Crystal, Symmetry, System, Method, Result
BaCd4Al12Se9S12, Fmm2, -, G0W0 with spin-orbit coupling, theoretical band-gap energy 3.20 eV
GeSi, I-4m2, -, "the study of doping limits (r2SCAN, against HSE06's band edges)", p-type pinning energy relative to the VBM -1.55 eV; n-type pinning energy below the CBM -0.70 eV
LiBiSe2, Fd-3m, -, r2SCAN+rVV10, volume 23.9 A^3/atom
Li4MgGa2SnO8, C2/m, (010) surface plane, r2SCAN, surface energy σ 1.67 J/m^2
Ca16Hf15TeO48, P1, -, HSE06, theoretical band-gap energy 4.13 eV
K3Al12O4N10, P-42m, -, r2SCAN, ΔEf -1.78 eV atom⁻¹
FeCoSi2, P21, (100) surface plane, r2SCAN, vacuum work function 4.60 eV
MgTi2N3, P-3m1, -, "r2SCAN, for its lowest face", surface energy 1.33 J/m^2; work function Φ 2.97 eV